Computed values

MgZnSeTe (Cc); r2SCAN+D3(BJ)+SOC; volume 27.2 Å³/atom